Compound, Space group, Functional, V/N [Å^3/atom]
Cs5Ag2Cl4, I4/mmm, vdW-DF3-opt2, 33.0